- aqueous oxidation of the Si-Sb bond of SiH2(OH)-SbH2 (a cluster model of antimony-doped silicon) by HO2⁻, 3 further explicit waters, etchant at 1 mol/L, multistep oxidation: PBE0-D3(BJ)/SMD//B3LYP-D4 (remark: this method missed its lab check) G(reactant complex) − G(separated reactants) at 25 °C -14.8 kJ mol⁻¹, ΔG_TS1 relative to the sum of the isolated reactants (Si–O bond making, T = 25 °C) 25.4 kJ mol⁻¹, ΔG of the adduct intermediate with respect to the separate reactants at 25 °C -6.3 kJ mol⁻¹, Gibbs free energy change from the free reactants to the second transition state (Sb–O bond forms as the Si–Sb and O–O bonds break) at 25 °C 13.0 kJ mol⁻¹, ΔG(separated reactants → product complex) at 25 °C -402.0 kJ mol⁻¹
- Si-N bond breaking by acid hydrolysis (H₃O⁺ in water, Si3N4 cluster model Si(NH₂)₂(OH)-N(SiH₃)₂), 3 further explicit waters, etchant at 1 mol/L, associative path: LC-ωPBE-D3(BJ)/SMD//B3LYP-D4 (remark: this method missed its lab check) G(reactant complex) − G(separated reactants) at 25 °C -12.1 kJ mol⁻¹, ΔG_TS1 relative to the sum of the isolated reactants (Si–O bond making, T = 25 °C) 6.5 kJ mol⁻¹, Gibbs free energy of the first intermediate (adduct) relative to the separated reactants at 25 °C -15.2 kJ mol⁻¹, TS2 free energy vs. free reactants (3 H transfers, 25 °C) 9.9 kJ mol⁻¹, Gibbs free energy of the second intermediate (adduct) relative to the separated reactants at 25 °C -65.1 kJ mol⁻¹, Gibbs free energy of TS3 (Si-O bond formation) relative to the separated reactants at 25 °C -30.9 kJ mol⁻¹
- the aqueous cleavage of the Si-N bond of Si(NHSiH3)2F-NHSiH3 (a cluster model of silicon nitride) by HF, 3 further explicit waters, etchant at 1 mol/L, associative path: ωB97M-V/C-PCM//B3LYP-D4 (remark: this method missed its lab check) G(reactant complex) − G(separated reactants) at 25 °C 34.8 kJ mol⁻¹, ΔG‡(TS1) relative to separated reactants (Si–F formation + 2 H transfers, 25 °C) 56.0 kJ mol⁻¹, Gibbs free energy of the first intermediate (adduct) relative to the separated reactants at 25 °C 43.6 kJ mol⁻¹, Gibbs free energy of the second intermediate (adduct) relative to the separated reactants at 25 °C -1.8 kJ mol⁻¹, TS3 free energy vs. free reactants (Si-N bond rupture, 25 °C) 2.9 kJ mol⁻¹, ΔG(separated reactants → product complex) at 25 °C -19.8 kJ mol⁻¹
- Si-Si bond cleavage in SiH₂(SiH₃)-SiH₃ (a cluster model of silicon) by F⁻ in aqueous solution, no further explicit waters, etchant at 1 mol/L: ωB97M-V/SMD//B3LYP-D4 (remark: this method missed its lab check; with so few waters the separated reactants lie too high, so the etchant seems too reactive) G(reactant complex) − G(separated reactants) at 25 °C 16.0 kJ mol⁻¹, ΔG(separated reactants → product complex) at 25 °C 13.7 kJ mol⁻¹
- aqueous-phase reaction of H₃PO₄ with the cyclic silicon nitride cluster Si(OH)₂NH(SiH₂NH)₂ that breaks the Si–N bond of Si(OH)₂-NH, 3 further explicit waters, etchant at 1 mol/L, associative path: ωB97M-V/C-PCM//B3LYP-D4 (remark: this method missed its lab check) G(reactant complex) − G(separated reactants) at 25 °C 9.1 kJ mol⁻¹, ΔG_TS1 relative to the sum of the isolated reactants (Si–O bond making, T = 25 °C) 31.9 kJ mol⁻¹, Gibbs free energy of the first intermediate (adduct) relative to the separated reactants at 25 °C 11.1 kJ mol⁻¹, Gibbs free energy of the second intermediate (adduct) relative to the separated reactants at 25 °C 9.5 kJ mol⁻¹, G(TS2) − G(separated reactants) for H transfer at 25 °C 15.5 kJ mol⁻¹, relative Gibbs energy of intermediate 3 (adduct, 25 °C, separated reactants = 0) 13.0 kJ mol⁻¹
- Si–Ge hydrolysis (cluster: SiH(GeH₃)(OH)-GeH₃, model for: SiGe, reagent and solvent: water), 3 further explicit waters, in pure water, direct path with no adduct: r²SCAN-D4/SMD//B3LYP-D4 (remark: this method missed its lab check) G(reactant complex) − G(separated reactants) at 25 °C 8.0 kJ mol⁻¹, Gibbs free energy ΔG of transition state 1 (where Si–O forms, Si–Ge breaks and H is transferred) relative to the reactants at infinite separation at 25 °C 77.9 kJ mol⁻¹, Gibbs free energy of the intermediate (bond cleaved, new group on the central atom) relative to the separated reactants at 25 °C 56.5 kJ mol⁻¹, ΔG(separated reactants → product complex) at 25 °C -65.6 kJ mol⁻¹
- aqueous wet-etch step in which water breaks the Si-Br bond of the post-halogen-etch silicon model cluster Si(SiH₃)₃-Br, 3 further explicit waters, in pure water, associative path: r²SCAN-D4/SMD//B3LYP-D4 (remark: this method missed its lab check) G(reactant complex) − G(separated reactants) at 25 °C 22.0 kJ mol⁻¹, ΔG of the adduct intermediate with respect to the separate reactants at 25 °C 12.3 kJ mol⁻¹, Gibbs free energy ΔG at 25 °C of the second transition state, in which the Si–Br bond breaks and H is transferred, referenced to infinitely separated reactants 13.5 kJ mol⁻¹, ΔG(separated reactants → product complex) at 25 °C -5.4 kJ mol⁻¹
- the aqueous cleavage of the Si-N bond of Si(NHSiH3)3-NH2 (a cluster model of silicon nitride) by H3PO4, 3 further explicit waters, etchant at 1 mol/L, associative path: LC-ωPBE-D3(BJ)/SMD//B3LYP-D4 (remark: this method missed its lab check) G(reactant complex) − G(separated reactants) at 25 °C -7.1 kJ mol⁻¹, ΔG_TS1 relative to the sum of the isolated reactants (Si–O bond making, T = 25 °C) 14.9 kJ mol⁻¹, Gibbs free energy of the first intermediate (adduct) relative to the separated reactants at 25 °C -27.6 kJ mol⁻¹, G(TS2) − G(separated reactants) for H transfer at 25 °C -26.5 kJ mol⁻¹, Gibbs free energy of the second intermediate (adduct) relative to the separated reactants at 25 °C -39.0 kJ mol⁻¹, TS3 free energy vs. free reactants (Si-N bond rupture, 25 °C) -6.4 kJ mol⁻¹
- OH⁻ attack on a Ge(SiH₃)(OH)₂-SiH₃ cluster representing SiGe with Ge–Si bond rupture in aqueous medium, 3 further explicit waters, etchant at 1 mol/L, associative path: ωB97M-V/C-PCM//B3LYP-D4 (remark: this method missed its lab check) G(reactant complex) − G(separated reactants) at 25 °C 7.7 kJ mol⁻¹, free energy of TS1 (Ge–O formation with H transfer) relative to the isolated reactants at 25 °C 28.3 kJ mol⁻¹, Gibbs free energy of the first intermediate (adduct) relative to the separated reactants at 25 °C 20.5 kJ mol⁻¹, Gibbs energy at 25 °C of the second transition state, where the germanium–silicon bond breaks, referenced to infinitely separated reactants 55.1 kJ mol⁻¹, relative free energy of the bond-cleaved second intermediate bearing a new group on its center (25 °C, sum of isolated reactants set to zero) 55.7 kJ mol⁻¹, Gibbs free energy of TS3 (H transfer) relative to the separated reactants at 25 °C 67.3 kJ mol⁻¹
- attack of two HF molecules in water that cleaves the Si–O bond of Si(OSiH₃)₂F-OSiH₃ (a molecular model of SiO₂), 3 further explicit waters, etchant at 1 mol/L, its parts already together, associative path: LC-ωPBE-D3(BJ)/SMD//B3LYP-D4 (remark: this method missed its lab check) G(reactant complex) − G(separated reactants) at 25 °C 35.6 kJ mol⁻¹, free energy of TS1 (Si–F formation with H transfer) relative to the isolated reactants at 25 °C 63.5 kJ mol⁻¹, Gibbs free energy of the first intermediate (adduct) relative to the separated reactants at 25 °C 40.5 kJ mol⁻¹, TS2 free energy vs. free reactants (2 H transfers, 25 °C) 49.3 kJ mol⁻¹, Gibbs free energy of the second intermediate (adduct) relative to the separated reactants at 25 °C 49.9 kJ mol⁻¹, TS3 free energy vs. free reactants (Si-O bond rupture, 25 °C) 61.6 kJ mol⁻¹
- aqueous Si(NHSiH₃)(OSiH₃)(OH)-NHSiH₃ + H₃PO₄ reaction (Si–N cleavage, silicon oxynitride cluster model), 3 further explicit waters, etchant at 1 mol/L, associative path: ωB97M-V/SMD//B3LYP-D4 (remark: this method missed its lab check) G(reactant complex) − G(separated reactants) at 25 °C 30.5 kJ mol⁻¹, ΔG_TS1 relative to the sum of the isolated reactants (Si–O bond making, T = 25 °C) 45.0 kJ mol⁻¹, ΔG of the adduct intermediate with respect to the separate reactants at 25 °C 5.6 kJ mol⁻¹, Gibbs energy at 25 °C of the second transition state, where the silicon–nitrogen bond breaks, referenced to infinitely separated reactants 19.7 kJ mol⁻¹, ΔG(separated reactants → product complex) at 25 °C -27.2 kJ mol⁻¹
- HF₂⁻ attack on a GeH(GeH₃)(SiH₃)-SiH₃ cluster representing SiGe with Ge–Si bond rupture in aqueous medium, 3 further explicit waters, etchant at 1 mol/L, direct path with no adduct: ωB97M-V/C-PCM//B3LYP-D4 (remark: this method missed its lab check) G(reactant complex) − G(separated reactants) at 25 °C 40.2 kJ mol⁻¹, Gibbs energy of the transition state relative to the separated reactants (Si-F forms, Ge-F forms, Ge-Si breaks and H transfer, 25 °C) 177.9 kJ/mol, ΔG(separated reactants → product complex) at 25 °C 31.6 kJ mol⁻¹
- aqueous cleavage of the Si-O bond of Si(OPO(OH)2)(OSiH3)2-OSiH3 (a cluster model of SiO2) by OH⁻, 3 further explicit waters, etchant at 1 mol/L, associative path: r²SCAN-D4/SMD//B3LYP-D4 (remark: this method missed its lab check) G(reactant complex) − G(separated reactants) at 25 °C -84.4 kJ mol⁻¹, free energy of TS1 (Si–O formation with H transfer) relative to the isolated reactants at 25 °C -55.0 kJ mol⁻¹, ΔG of the adduct intermediate with respect to the separate reactants at 25 °C -60.9 kJ mol⁻¹, Gibbs free energy ΔG at 25 °C of the second transition state, in which the Si–O bond breaks and H is transferred, referenced to infinitely separated reactants -45.6 kJ mol⁻¹, ΔG(separated reactants → product complex) at 25 °C -87.0 kJ mol⁻¹
- H₃O⁺-assisted cleavage of the Ge–Si bond by HF in water for the GeH₂(SiH₃)-SiH₃ cluster model of SiGe, 3 further explicit waters, etchant at 1 mol/L, its parts already together, direct path with no adduct: LC-ωPBE-D3(BJ)/SMD//B3LYP-D4 (remark: this method missed its lab check) G(reactant complex) − G(separated reactants) at 25 °C 29.6 kJ mol⁻¹, Gibbs free energy ΔG of transition state 1 (where Ge–F forms, Ge–Si breaks and H is transferred) relative to the reactants at infinite separation at 25 °C 259.7 kJ mol⁻¹, Gibbs free energy of the intermediate (bond cleaved, new group on the central atom) relative to the separated reactants at 25 °C 256.2 kJ mol⁻¹, G(TS2) − G(separated reactants) for H transfer at 25 °C 257.9 kJ mol⁻¹, ΔG(separated reactants → product complex) at 25 °C 23.4 kJ mol⁻¹
- Si-N bond breaking by acid hydrolysis (H₃O⁺ in water, Si3N4 cluster model Si(NHSiH₃)₂(NH₂)-NHSiH₃), 3 further explicit waters, etchant at 1 mol/L, associative path: ωB97M-V/C-PCM//B3LYP-D4 (remark: this method missed its lab check) G(reactant complex) − G(separated reactants) at 25 °C -21.8 kJ mol⁻¹, Gibbs free energy of the first intermediate (adduct) relative to the separated reactants at 25 °C 1.7 kJ mol⁻¹, Gibbs free energy of the second intermediate (adduct) relative to the separated reactants at 25 °C 23.7 kJ mol⁻¹, Gibbs free energy of TS3 (H transfer) relative to the separated reactants at 25 °C 21.6 kJ mol⁻¹, relative Gibbs energy of intermediate 3 (adduct, 25 °C, separated reactants = 0) -27.2 kJ mol⁻¹, ΔG(isolated reactants → Si–N cleavage TS4) at 25 °C -22.5 kJ mol⁻¹
- hydrolysis of the Si-Si bond in SiH₂(OH)-Si(SiH₃)₃ (a cluster model of silicon) in aqueous solution, 3 further explicit waters, in pure water, direct path with no adduct: ωB97M-V/C-PCM//B3LYP-D4 (remark: this method missed its lab check) G(reactant complex) − G(separated reactants) at 25 °C 16.7 kJ mol⁻¹, Gibbs free energy of TS1 (Si–O formation, Si–Si cleavage and H transfer) relative to the separated reactants at 25 °C 84.9 kJ mol⁻¹, Gibbs free energy of the intermediate (bond cleaved, new group on the central atom) relative to the separated reactants at 25 °C 58.4 kJ mol⁻¹, ΔG(separated reactants → product complex) at 25 °C -69.4 kJ mol⁻¹
- Si-O bond breaking by H₂SO₄(aq) in SiO₂ modeled as a Si(OH)₂F-OSi(OH)₃ cluster, 3 further explicit waters, etchant at 1 mol/L, its parts already together, associative path: ωB97M-V/SMD//B3LYP-D4 (remark: this method missed its lab check) G(reactant complex) − G(separated reactants) at 25 °C 7.5 kJ mol⁻¹, Gibbs free energy of the first intermediate (adduct) relative to the separated reactants at 25 °C 48.0 kJ mol⁻¹, G(TS2) − G(separated reactants) for H transfer at 25 °C 71.2 kJ mol⁻¹, Gibbs free energy of the second intermediate (adduct) relative to the separated reactants at 25 °C 68.7 kJ mol⁻¹, TS3 free energy vs. free reactants (Si-O bond rupture, 25 °C) 68.7 kJ mol⁻¹, ΔG(separated reactants → product complex) at 25 °C 41.7 kJ mol⁻¹
- aqueous cleavage of the Si-F bond of Si(OSiH3)3-F (a cluster model of fluorinated SiO2) by HO2⁻ (keeping its O-O bond), 3 further explicit waters, etchant at 1 mol/L, associative path: LC-ωPBE-D3(BJ)/SMD//B3LYP-D4 (remark: this method missed its lab check) G(reactant complex) − G(separated reactants) at 25 °C 27.1 kJ mol⁻¹, ΔG of the adduct intermediate with respect to the separate reactants at 25 °C -11.3 kJ mol⁻¹, Gibbs energy at 25 °C of the second transition state, where the silicon–fluorine bond breaks, referenced to infinitely separated reactants 15.5 kJ mol⁻¹, ΔG(separated reactants → product complex) at 25 °C -2.0 kJ mol⁻¹
- aqueous-phase reaction in which H₂O₂ oxidizes the Si-H bond of a SiH(GeH₃)F-H cluster used to model SiGe, 3 further explicit waters, etchant at 1 mol/L, multistep oxidation: ωB97M-V/SMD//B3LYP-D4 (remark: this method missed its lab check) G(reactant complex) − G(separated reactants) at 25 °C 22.5 kJ mol⁻¹, ΔG of the adduct intermediate with respect to the separate reactants at 25 °C 40.0 kJ mol⁻¹, Gibbs free energy change from the free reactants to the second transition state (H–O bond forms as the Si–H and O–O bonds break) at 25 °C 104.2 kJ mol⁻¹, ΔG(separated reactants → product complex) at 25 °C -424.6 kJ mol⁻¹
- hydrolysis of the Si-Si bond in Si(SiH₃)₂(OH)-SiH₃ (a cluster model of silicon) in aqueous solution, 4 further explicit waters, in pure water, associative path: ωB97M-V/SMD//B3LYP-D4 (remark: this method missed its lab check) G(reactant complex) − G(separated reactants) at 25 °C 18.2 kJ mol⁻¹, ΔG‡(TS1) relative to separated reactants (Si–O formation + 2 H transfers, 25 °C) 97.7 kJ mol⁻¹, Gibbs free energy of the first intermediate (adduct) relative to the separated reactants at 25 °C 94.9 kJ mol⁻¹, Gibbs free energy of the second intermediate (adduct) relative to the separated reactants at 25 °C 99.4 kJ mol⁻¹, Gibbs energy of the third transition state relative to the separated reactants (Si-Si breaks and H transfer, 25 °C) 102.1 kJ/mol, Gibbs free energy of intermediate 3 (bond cleaved, new group on the central atom) relative to the separated reactants at 25 °C 93.6 kJ mol⁻¹
- HF-assisted hydrolysis of the Si–Cl bond in Si(OH)₃-Cl in aqueous solution, 3 further explicit waters, etchant at 1 mol/L, direct path with no adduct: PBE0-D3(BJ)/SMD//B3LYP-D4 (remark: this method missed its lab check) G(reactant complex) − G(separated reactants) at 25 °C 18.3 kJ mol⁻¹, Gibbs energy at 25 °C of the activated complex (formation of Si–O, rupture of Si–Cl, 2 hydrogen transfers) taking the separated reactants as zero 53.9 kJ mol⁻¹, ΔG(separated reactants → product complex) at 25 °C -17.7 kJ mol⁻¹
- the aqueous oxidation of the Si-Si bond of Si(SiH3)F2-SiH3 (a cluster model of silicon) by Cl2, 3 further explicit waters, etchant at 1 mol/L, multistep oxidation: r²SCAN-D4/SMD//B3LYP-D4 (remark: this method missed its lab check) G(reactant complex) − G(separated reactants) at 25 °C 29.4 kJ mol⁻¹, free energy of TS1 (Si–O formation with H transfer) relative to the isolated reactants at 25 °C 65.2 kJ mol⁻¹, ΔG of the adduct intermediate with respect to the separate reactants at 25 °C 40.2 kJ mol⁻¹, free energy of the second transition state (formation of the Si-Cl bond with cleavage of the Si-Si and Cl-Cl bonds) with respect to the isolated reactants at 25 °C 50.2 kJ mol⁻¹, ΔG(separated reactants → product complex) at 25 °C -394.9 kJ mol⁻¹
- the aqueous cleavage of the Si-O bond of Si(OH)3-OSiH3 (a cluster model of SiO2) by HCl, 3 further explicit waters, etchant at 1 mol/L, its parts already together, associative path: LC-ωPBE-D3(BJ)/SMD//B3LYP-D4 (remark: this method missed its lab check) G(reactant complex) − G(separated reactants) at 25 °C 16.4 kJ mol⁻¹, ΔG‡(TS1) relative to separated reactants (Si–Cl formation + 2 H transfers, 25 °C) 82.2 kJ mol⁻¹, Gibbs energy at 25 °C of the second transition state, where the silicon–oxygen bond breaks, referenced to infinitely separated reactants 89.1 kJ mol⁻¹, ΔG(separated reactants → product complex) at 25 °C 52.7 kJ mol⁻¹
- In–P hydrolysis (cluster: In(OH)₂(H₂O)-PH₂, model for: InP, reagent and solvent: water), 4 further explicit waters, in pure water, hydrolysis: ωB97M-V/C-PCM//B3LYP-D4 (remark: this method missed its lab check; includes the metal's uptake of water; the metal may hold too few waters) G(reactant complex) − G(separated reactants) at 25 °C -8.1 kJ mol⁻¹, Gibbs energy of the first transition state relative to the separated reactants (3 H transfers, 25 °C) 85.4 kJ/mol, ΔG of INT relative to isolated reactants at 25 °C (bond uncleaved, no new non-water ligand on the metal) 21.9 kJ mol⁻¹, ΔG(separated reactants → product complex) at 25 °C 11.2 kJ mol⁻¹